Simulation summary

Calculations on a Ga dangling bond back-bonded to three N atoms near the interface of SiO₂ on the polar faces of Al₀.₂₅Ga₀.₇₅N (0.6 Å into the Al0.25Ga0.75N from interface 1, the metal face, (0001), of Al0.25Ga0.75N against SiO2, total charge 0, reaction: among the atoms of Ga• + H2O, a step that breaks Ga-O and O-H and forms Al-O, Ga-H, Ga-O and Ga-O) with HSE06 + transition-state theory with a kT/h prefactor (remark: one path at one site in one model; a more direct path may be much lower; an end point may not be fully relaxed; may include a change elsewhere in the stack; more than one step, with one saddle converged; the reactants have a lower arrangement; not checked against measurements) yield a log10 of the zero-point-energy-corrected forward reaction frequency in Hz (s⁻¹) at 125 °C of -7.5 and a log10 of the zero-point-energy-corrected forward reaction frequency in Hz (s⁻¹) at 400 °C of 1.1.
With transition-state theory on RPBE//r²SCAN+rVV10, we obtain for the reaction SiCl2(g) + H* → SiHCl2* (insertion in a surface bond) at a surface Si atom on H:3C-SiC(001) (2×1 reconstruction) (1.52 nm² surface cell) (remark: not checked against measurements) a decadic logarithm of the rate per available site in 1/s, from the gas phase over the barrier, at 1 Torr and 1100 °C of -1.9, a decadic logarithm of the rate per available site in 1/s, from the gas phase over the barrier, at 1 Torr and 1350 °C of -1.3 and a decadic logarithm of the rate per available site in 1/s, from the gas phase over the barrier, at 1 Torr and 1600 °C of -0.8.
With r²SCAN+rVV10//rev-vdW-DF2, we obtain for the dissociation of adsorbed CH₃OH into adsorbed CH₃O and H on Mo(110) at an EtCp precoverage of 2.3 nm⁻² (surface cell area 1.75 nm²) (remark: the same calculation in rev-vdW-DF2 missed its lab check on clean surfaces' barriers) an activation energy (Ea) relative to the adsorbed reactant state of 0.34 eV, a reverse activation energy relative to the separately adsorbed products of 2.08 eV and an apparent activation barrier, referenced to the gas-phase reactant of -0.20 eV.
With HSE06 on r²SCAN geometries, we obtain for a Zn atom (neighbours O at 1.95, 1.98, 1.98 and 2.13 Å; nearest metal Zn at 2.66 Å; 4.02 Å from the defect) at an O vacancy holding one H (charge 0; as H on metal; the missing O was bonded to 1 Ga and 3 Zn; nearest metals Zn at 1.9 Å, Zn at 2.1 Å, Ga at 2.1 Å, Zn at 3.0 Å and Ga at 3.3 Å) in amorphous oxide of Ga and Zn in the atomic ratio 1:1 (remark: not checked against measurements; a learned potential made the glass; the structure isn't a minimum in HSE06; it may ionize in a larger cell; the isotropic part lacks core polarization; this form is never the stable one in HSE06) an A_iso(⁶⁷Zn) of 92.7 MHz, a ⁶⁷Zn hyperfine principal value (smallest in magnitude) of 88.9 MHz, an intermediate-magnitude principal value of the ⁶⁷Zn hyperfine tensor of 90.5 MHz and a ⁶⁷Zn hyperfine coupling Azz (largest-magnitude principal value) of 98.8 MHz.
Calculations on the aluminum vacancy adjacent to chlorine replacing oxygen in α-Al₂O₃ (ground-state structure at each charge state q) with DFT-HSE06 (remark: the supercell may bias an open shell's anisotropy; not checked against measurements) yield a Fermi level above EV at which the stable charge state changes between -1 and -2, for a hydrostatic volume change of -1.5% of 2.109 eV, a Fermi level above EV at which the stable charge state changes between -1 and -2, for a hydrostatic volume change of +1.5% of 2.041 eV, a (-1/-2) charge transition level above the VBM at -2% biaxial strain in the (001) plane of 2.151 eV, a (-1/-2) charge transition level above the VBM at +2% biaxial strain in the (001) plane of 1.812 eV, a thermodynamic transition level (-1/-2) relative to the valence band maximum, uniaxial stress along [100] giving -1% strain, energetically preferred orientation of 2.075 eV and a thermodynamic transition level (-1/-2) relative to the valence band maximum, uniaxial stress along [100] giving +1% strain, energetically preferred orientation of 2.048 eV.
With DFT-PBEsol, we obtain for the band of the rock of CH3 bonded to C (mixed with the skeletal bend at CH bonded to two C and O; the 5th highest in wavenumber of 5 such; 2 modes per cell) at the reacting site after the step O-H* + Hf(OiPr)4 → O-Hf(OiPr)3* + iPrOH on (101)-oriented alpha-cristobalite SiO₂ with 4.9 Q3 Si-OH surface sites per nm² (cell area 1.6 nm²) (remark: not checked against measurements; another conformer than in r2SCAN+rVV10; the product may have lower forms; less sure, as it couples to atoms that were held) an integrated IR absorption intensity per cell, polarised along the surface normal of 11 km/mol.
With PBEsol ΔSCF on r²SCAN+rVV10 geometries, we obtain for an N atom (in C8H25N4Sn; bonded to 2 C and Sn; accepting an H bond from O) of reacted Sn(NMe2)4 (turned into C8H25N4Sn (with H from the slab, on Hf and O)) on HfO₂(001) (monoclinic, hydroxylated, bridging OH at 7.6 nm⁻²) (at a coverage of 0.95/nm²) (remark: its lab check passed, but had no case like this; other products may be lower) a N 1s core ionization energy (relative to the vacuum level of the surface with no adsorbate, calibrated using one experimental peak) of 403.44 eV.
With r²SCAN ΔSCF on HSE06 geometries, we obtain for an As atom (bonded to 1 Si at 2.42 Å and 3 In at 2.67 to 2.74 Å; bonded to the added Si; 1.9 Å into the InAs from the interface) at an In dangling bond (backed by two As and one O) with Si in place of the In (charge +1; spin moment 1 μB; 0.1 Å into the InAs from the interface) in a stack of HfO₂ on the In-terminated (001) face of InAs (remark: atoms' shifts narrowly missed their lab check; one small model of the interface; the mean of any spin-split line) a ΔBE(As 3d) vs. the interior average of defect-free InAs of 0.37 eV.
With ωB97M-V/SMD//B3LYP-D4, we obtain for the aqueous cleavage of the Si-N bond of SiF2-NH in the ring SiF2NH(SiH2NH)3 (a cluster model of silicon nitride) by water (helped by H3PO4) (3 further explicit waters, etchant at 1 mol/L, associative path) (remark: this method missed its lab check) an electronic energy of adduct INT3 minus the sum of the electronic energies of the isolated reactants of -74.3 kJ mol⁻¹, an Eel(TS4, H transfer) − Eel(separated reactants) of -55.9 kJ mol⁻¹, an E(adduct INT4) − E(separated reactants) of -102.7 kJ mol⁻¹, an electronic energy of the fifth transition state relative to the separated reactants (2 H transfers) of -98.1 kJ/mol, an electronic energy of INT5 (adduct) relative to the isolated reactants of -123.1 kJ mol⁻¹ and an electronic energy of the sixth transition state relative to the separated reactants (3 H transfers) of -64.9 kJ/mol.
Calculations on atomic C adsorbed on Al-terminated γ-TiAl(110) precovered with 17.5 Al per nm² (surface cell area 1.37 nm²) with rev-vdW-DF2 yield a q_ads (Bader) of -2.78 e, an adsorption-induced work function change of -0.02 eV and a highest unscaled harmonic adsorbate frequency ω_max of 656 cm^-1.
Calculations on N on O's site next to a vacancy of Mg in MgO [Fm-3m] (charge 0, spin 1/2, about Cs symmetry, nucleus: Mg with 5 O at 2.00 to 2.15 Å, 2.55 Å from the atom with the most spin) with DD-PBE0 on HSE06 geometries (remark: this charge is never the stable one) yield a ²⁵Mg NQCC of 10.9 MHz and a site spin magnetisation (Voronoi-cell integration) of 0.006 electrons.
With r²SCAN with half a core hole, we obtain for an O atom (neighbours Zn at 1.90 Å (which has 4 O), Zn at 1.94 Å (4 O), Zn at 1.95 Å (4 O), In at 2.64 Å (6 O)) in amorphous In-Ga-Zn oxide (In:Ga:Zn = 5:1:3) (defect-free, quenched sample 6, 1 eV broadening, energy scale calibrated to ZnO's measured peak) (remark: not checked against measurements; a learned potential made the glass) a σ_peak (O K-edge absorption, 1st of 3 peaks) of 1.00 Mb, an absolute height of the 2nd of 3 peaks in the oxygen K-edge absorption spectrum of 1.05 Mb and an O K-edge NEXAFS cross section at the 3rd of 3 maxima of 0.49 Mb.
Calculations on the aqueous cleavage of the Si-O bond of Si(OH)3-OC2H5 (a cluster model of deposited SiO2) by HF with H3O⁺ (3 more waters included explicitly, 1 mol dm⁻³ etchant with its components already associated, proceeds associatively) with PBE0-D3(BJ)/SMD//B3LYP-D4 (remark: this method missed its lab check; the change with temperature is unreliable) yield a common logarithm of the transition-state theory (TST) rate per bond per second with 1 molar pre-associated etchant at 80 °C of 1.7.
Calculations on IrCl₃ adsorbed on Ir(111) with a precoverage of 7.8 NH nm⁻² (surface cell area 1.03 nm²) with r²SCAN+rVV10//rev-vdW-DF2 (remark: the same calculation in rev-vdW-DF2 missed its lab check on clean surfaces; the layer rearranges into a higher form than its reference, and a lower one may exist; an adsorbed state may be short-lived; it may split as it lands; the layer has a lower arrangement that the search missed) yield an adsorption energy difference from the bare surface (positive if weaker) of 0.49 eV.
With r²SCAN+rVV10, we obtain for a free-standing (011) slab of polar orthorhombic (Pca21) Hf₀.₅Zr₀.₅O₂ with 12 cation layers (polar axis: c, ordering: alternate Hf and Zr planes, cell area: 37 Å², adsorbed per face: 3 H₂O/cell, positive-to-negative face transfer: 1 H⁺/cell) (remark: not checked against measurements; some molecules are loosely bound and turn easily; sensitive to the arrangement of H; the k-mesh can miss a band edge) a bulk-based EA of the positively polarized surface of 1.49 eV.
With HSE06 ΔSCF on HSE06+D3(BJ) geometries, we obtain for a Si atom (bonded to 4 O at 1.58 to 1.76 Å; 2.3 Å from the defect's centre; 2.9 Å into the amorphous SiO2 from the interface) at an O vacancy (charge +2; 2.7 Å into the amorphous SiO2 from the interface) in a stack of a-SiO₂/1L-MoS₂ heterostructure (remark: atoms' shifts narrowly missed their lab check; one small model of the interface; atoms move off their sites; not converged with the cell's size; the frozen core made Si's shifts 12% too large in test molecules) a Si 2p core-electron binding energy shift (ΔCEBE), zeroed at the interior average of the amorphous SiO₂ film without the defect of 1.58 eV.